Simulation summary

[r²SCAN+rVV10] Sn₂Te₂Se [R3̄m]: enthalpy of formation = -0.3 eV per atom
[r²SCAN+U] V₆O₁₁ [P1̄]: enthalpy of formation = -2.5 eV per atom [measured: formation enthalpy -4096.8 kJ/mol (298 K)]
[r²SCAN+U] Ag₂ZnMnO₄ [P2/m]: enthalpy of formation = -1.2 eV per atom
[r²SCAN] Ti₃Pd₂ [I4/mmm], spin-unpolarized: enthalpy of formation = -0.5 eV per atom
[r²SCAN] KNa2AgO2 [Pnnm]: enthalpy of formation = -1.1 eV per atom
[HSE] Mg3ZnO4 [Pm-3m]: enthalpy of formation = -2.5 eV per atom
[GGA-PBEsol] YRh₂Si [P6₃/mmc]: enthalpy of formation = -1.1 eV per atom
[PBE0] gamma-dicalcium silicate: enthalpy of formation = -3.2 eV per atom [measured: formation enthalpy -539 kcal/mol (γ, single crystal, 298 K)]
[r²SCAN] Ba₅Bi₂O₂ [P4/mmm]: enthalpy of formation = -1.9 eV per atom
[HSE] bismutocolumbite (bismuth niobate): enthalpy of formation = -2.1 eV per atom
[r²SCAN] K₂VS₂F [P3̄m1]: enthalpy of formation = -1.9 eV per atom
[r²SCAN] Ti4Al2CN [P-3m1]: enthalpy of formation = -1.0 eV per atom
[HSEsol] α-NaFeO2-type SrHfN₂: enthalpy of formation = -1.6 eV per atom
[HSE] wurtz-stannite Cu₂MgSiS₄: enthalpy of formation = -0.9 eV per atom
[r²SCAN+rVV10] In₃PS₃ [Cm]: enthalpy of formation = -0.6 eV per atom
[r²SCAN] SrZr(BO₃)₂ [R3̄]: enthalpy of formation = -3.2 eV per atom
[r²SCAN0] magnesium orthostannate [Cmc2₁]: enthalpy of formation = -2.4 eV per atom
[r²SCAN+D4] Ta4Nb3 [R-3m]: enthalpy of formation = 0.0 eV per atom
[r²SCAN+rVV10] Ni₇SbAs₂ [I4/mmm]: enthalpy of formation = -0.2 eV per atom
[r²SCAN] Na₃InS₃ [C2/c]: enthalpy of formation = -1.2 eV per atom
[r²SCANh] strontium orthovanadate [R3̄m]: enthalpy of formation = -3.1 eV per atom
[r²SCAN] NiSb2O4 [P42/mbc]: enthalpy of formation = -1.4 eV per atom
[r²SCAN0] Ag₂TeF₆ [P4₂/mnm]: enthalpy of formation = -1.7 eV per atom
[r²SCAN] Zr₅Sb₃S [P6₃/mcm]: enthalpy of formation = -1.1 eV per atom
[r²SCAN] SmInS3 [Pnma]: enthalpy of formation = -1.5 eV per atom
[r²SCAN+rVV10] YCuIn [P-62m]: enthalpy of formation = -0.5 eV per atom
[r²SCAN] LaCoN₃ [C2/m]: enthalpy of formation = -0.6 eV per atom
[r²SCAN] In₂Zr₃Te₆ [C2/m], spin-unpolarized: enthalpy of formation = -0.8 eV per atom
[r²SCAN] Sc4Al2O [I4/mmm]: enthalpy of formation = -1.1 eV per atom
[r²SCAN] Sc₂SbS [R3̄m]: enthalpy of formation = -1.6 eV per atom
[r²SCAN] Sc2Zn [Pnma]: enthalpy of formation = -0.3 eV per atom
[r²SCAN] Fe₃Pd₄ [C2/m]: enthalpy of formation = -0.1 eV per atom